Calculated properties

Q: What does harmonic transition-state theory on rev-vdW-DF2 give for the dissociation of adsorbed MoO2Br2 into adsorbed MoOBr2 and O on the Br-covered, Si-terminated Mo3Si(110) surface (7.4 Br nm⁻²) (1.35 nm² cell) (remark: this method missed its lab check on clean surfaces' barriers; the layer rearranges into a higher form than its reference, and a lower one may exist; no saddle, and the path may rise further; may be too fast, as any rise to the separated fragments isn't counted)?
A: The log10(kf/s⁻¹) at 200 °C is 3.7, the log10(kf/s⁻¹) at 300 °C is 4.9 and the log10(kf/s⁻¹) at 400 °C is 5.7.